DFT-r2SCAN gives Ag2 F7 Hf1 (space group No. 15) an electric field gradient V_zz at Ag of 6.85 ×10²¹ V/m², a η_Q(Ag) of 0.24, an electric field gradient V_zz at Hf of -15.3 ×10²¹ V/m², a η_Q(Hf) of 0.43, a size of the Hf NMR quadrupolar coupling C_Q of 1245 MHz and a highest-frequency Hf NQR line of 262 MHz.
DFT-r2SCAN predicts that Ag4 In2 Mg1 (space group No. 194) has a ΔE_f of -0.06 eV per atom.
DFT-r2SCAN predicts that Ca3 In2 P4 (space group No. 15) has an average volume per atom of 25.1 Å^3/atom.
r2SCAN+rVV10 predicts that C12H8CoN4 (space group C2/c) has a ΔE_f of 0.08 eV per atom.